{"formula": "CuSr2", "sg": "No. 225", "xc": "rev-vdW-DF2", "avg. Fermi velocity v_F [10⁵ m/s]": 3.597, "Voigt–Reuss–Hill shear modulus [GPa]": 4.59, "Young's modulus (Voigt–Reuss–Hill average) [GPa]": 12.76, "single-crystal elastic constant C11 [GPa]": 45.81, "single-crystal elastic constant C12 [GPa]": 6.18, "single-crystal elastic constant C44 [GPa]": 0.56}
{"formula": "AuLu2Hf", "sg": "No. 123", "xc": "MS-B86bl", "electronic density of states near the Fermi level (within about 0.2 eV) [states/eV per atom]": 0.833, "avg. Fermi velocity v_F [10⁵ m/s]": 3.485}
{"formula": "Lu2S2Te", "sg": "No. 71", "xc": "LAK", "remark": "doubtful: it includes the strain energy of another functional's geometry", "E_form [eV per atom]": -2.03}
{"formula": "rhombohedral tricalcium silicate", "sg": "No. 160", "case": "+0.5% uniaxial strain along [0001]", "xc": "r2SCAN", "softest optical mode frequency at q = 0 (negative if unstable) [cm-1]": 69.70, "average ε_∞": 3.035, "polarization-averaged long-wavelength refractive index": 1.742, "double refraction (n_e − n_o)": 0.003, "observed": "unstrained Ca3SiO5 (hatrurite, R3m): refractive index = 1.718 (at 589 nm, along c), size of the birefringence = 0.006 (at 589 nm, approximate value, natural mineral)"}
{"formula": "Hg3SSe2", "sg": "No. 119", "case": "on the lattice of Cd3SSe2", "xc": "PBEsol", "remark": "without LO-TO splitting", "highest-frequency Γ mode without LO–TO splitting [cm-1]": 238}
{"formula": "TiW3CN3", "sg": "No. 99", "xc": "PET-OMAD-S (machine-learned potential)", "remark": "without LO-TO splitting", "highest-frequency Γ mode without LO–TO splitting [cm-1]": 713}
{"formula": "alpha-tungsten trioxide", "sg": "No. 130", "case": "-1.5% uniaxial strain along [110]", "xc": "PBEsol", "ΔE vs. the undeformed cell [meV/atom]": 2.145, "axial stress under uniaxial loading (tensile positive) [GPa]": -3.516}
{"formula": "AlTi4N2S", "sg": "No. 187", "case": "on the lattice of Ti4AlC2S", "xc": "r2SCAN-L", "electronic density of states near the Fermi level (within about 0.2 eV) [states/eV per atom]": 0.559}
{"formula": "Ir2ZnTe4", "sg": "No. 227", "xc": "PBEsol", "remark": "without LO-TO splitting", "highest-frequency Γ mode without LO–TO splitting [cm-1]": 210}
{"formula": "MgLiP", "sg": "No. 186", "xc": "LAK", "directionally averaged hole effective mass (harmonic mean) [m₀]": 0.581}
{"formula": "AlIn2Sb3", "sg": "No. 8", "xc": "optPBE-vdW", "E_form [eV per atom]": 0.03}
{"formula": "ordered Hf0.5Zr0.5N", "sg": "No. 194", "xc": "PBEsol", "electronic density of states near the Fermi level (within about 0.2 eV) [states/eV per atom]": 0.113, "Voigt–Reuss–Hill shear modulus [GPa]": 189.0, "Young's modulus (Voigt–Reuss–Hill average) [GPa]": 460.0, "single-crystal elastic constant C11 [GPa]": 524.2, "single-crystal elastic constant C12 [GPa]": 136.8, "single-crystal elastic constant C13 [GPa]": 151.9}
{"formula": "Zn2Pt2AgLa", "sg": "No. 66", "xc": "r2SCAN+SOC", "atomic volume [A^3/atom]": 18.4}
{"formula": "ordered In0.25Ga0.75Te0.5Se0.5", "sg": "No. 160", "xc": "LDA", "atomic volume [A^3/atom]": 27.4}
{"formula": "BaB2GeO6", "sg": "No. 148", "xc": "PBEsol", "electron effective mass [m₀]": 1.32}
{"formula": "HfTeH2", "sg": "No. 107", "xc": "r2SCAN", "ρ_calc [g/cc]": 8.621, "mean nearest-neighbour (NN) spacing [Å]": 2.180, "length of lattice vector a [Å]": 3.588, "c-axis length [Å]": 9.218, "mean distance d_avg of the 13 nearest atoms from the Te site [Å]": 2.952}
{"formula": "PdNbGe", "sg": "No. 187", "xc": "SCAN+rVV10", "electronic density of states near the Fermi level (within about 0.2 eV) [states/eV per atom]": 0.673}
{"formula": "BaGa2S2Se2", "sg": "Cccm", "xc": "r2SCAN", "directionally averaged hole effective mass (harmonic mean) [m₀]": 0.691}
{"formula": "RuTa3N4", "sg": "No. 164", "xc": "PBEsol", "softest optical mode frequency at q = 0 (negative if unstable) [cm-1]": 94.83, "basal-plane resistivity due to electron-phonon scattering at 300 K [μΩ cm]": 49.26, "phonon contribution to the c-axis resistivity at 300 K [μΩ cm]": 271.8, "λ": 1.114, "conduction-electron mean free path at 300 K [nm]": 2.585}
{"formula": "InScKCsCl6", "sg": "No. 146", "xc": "PBEsol", "atomic volume [A^3/atom]": 30.9}
{"formula": "Cd3SSe2", "sg": "No. 36", "xc": "SOGGA11", "calculated lowest direct band-gap energy E_dir [eV]": 1.780}
{"formula": "PtMn2W", "sg": "No. 123", "case": "-0.8% uniaxial strain along [110]", "xc": "PET-OMat-S (machine-learned potential)", "atomic volume [A^3/atom]": 13.5}
{"formula": "NbMo2CrO6", "sg": "R3", "xc": "PBEsol+DMFT", "largest screened d-shell local moment in the paramagnetic phase [μ_B]": 2.650, "maximum short-time (τ = 0) d-shell moment [μ_B]": 2.874}
{"formula": "LaY2TiO", "sg": "P4/mmm", "xc": "PBEsol", "single-crystal elastic constant C33 [GPa]": 131.3, "single-crystal elastic constant C44 [GPa]": 48.63, "intraband plasma frequency ω_p (isotropic average) [eV]": 3.273, "ħω_p,ab [eV]": 3.156, "Drude ħω_p (c-axis component) [eV]": 3.495, "bulk resistivity × MFP, directional mean [10⁻¹⁶ Ω m²]": 13.25}
{"formula": "ordered Ba0.5Sr0.5Mg2", "sg": "No. 216", "xc": "PBEsol", "K_0 [GPa]": 25}
{"formula": "SnGaTi4N2", "sg": "No. 187", "xc": "HSE06", "electronic density of states near the Fermi level (within about 0.2 eV) [states/eV per atom]": 0.383}
{"formula": "InAl2BSb4", "sg": "Amm2", "xc": "PET-MAD-S 1.6 (machine-learned potential)", "remark": "without LO-TO splitting", "highest-frequency Γ mode without LO–TO splitting [cm-1]": 467}
{"formula": "Ca2Al2In", "sg": "Immm", "xc": "r2SCAN", "λ": 0.613, "conduction-electron mean free path at 300 K [nm]": 5.647}
{"formula": "orthorhombic cadmium stannate", "xc": "HSE06", "remark": "doubtful: it includes the strain energy of another functional's geometry", "E_form [eV per atom]": -1.38}
{"formula": "Sn4Cu", "sg": "No. 68", "xc": "MACE-MPA-0 (machine-learned potential)", "E_form [eV per atom]": 0.03}
{"formula": "body-centered cubic tantalum", "case": "+6.75% shear strain between [110] and [001]", "xc": "PBEsol", "electronic density of states near the Fermi level (within about 0.2 eV) [states/eV per atom]": 1.382, "avg. Fermi velocity v_F [10⁵ m/s]": 5.822, "intraband plasma frequency ω_p (isotropic average) [eV]": 9.096, "bulk resistivity × MFP, directional mean [10⁻¹⁶ Ω m²]": 4.051, "ΔE vs. the undeformed cell [meV/atom]": 20.44, "shear stress τ [GPa]": 5.023, "observed": "unstrained Ta (Im-3m): plasma energy = 6.2 eV"}
{"formula": "SnHgCuNaSSe3", "sg": "No. 1", "xc": "HSE06", "electron effective mass [m₀]": 0.12}